* amorphous phase of InGaZnO4 (270 K/ps quench), O atom (neighbours Ga at 1.87 Å (which has 4 O), Zn at 2.07 Å (4 O), In at 2.15 Å (5 O), In at 2.29 Å (5 O); 4.48 Å from the defect) at an O vacancy holding one H (charge 0; as H on metal; the missing O was bonded to 2 In and 1 Zn; nearest metals In at 1.8 Å, In at 2.0 Å, In at 2.6 Å, Ga at 3.2 Å and Ga at 3.3 Å): r²SCAN (remark: a learned potential made the glass; this form is never the stable one in HSE06) net s spin on the atom (in its PAW sphere) 0.005 electrons, net p spin on the atom (in its PAW sphere) 0.052 electrons